First-principles data

We ran r²SCAN+rVV10 on polar orthorhombic (Pca21) ZrO2 with Ca on 3.12% of the cation sites and compensating vacancies on 1.56% of the O sites (clamped to the polar phase's (001) plane at +2% biaxial strain, in its own lowest orientation, one quasi-random Zr31CaO63 cell) and found that its effective coordination number of Ca is 5.9, its mean bond length of Ca is 2.317 Å, its effective coordination number of Zr is 6.5, its mean bond length of Zr is 2.150 Å, its effective coordination number of O is 3.3 and its mean bond length of O is 2.152 Å.
We ran r²SCAN+rVV10 on polar orthorhombic (Pca21) HfO2 with Ca on 3.12% of the cation sites and compensating vacancies on 1.56% of the O sites (clamped to the polar phase's (001) plane at -1% biaxial strain, in its own lowest orientation, one quasi-random Hf31CaO63 cell) and found that its effective coordination number of Ca is 5.9, its mean bond length of Ca is 2.281 Å, its effective coordination number of Hf is 6.7, its mean bond length of Hf is 2.121 Å, its effective coordination number of O is 3.4 and its mean bond length of O is 2.121 Å.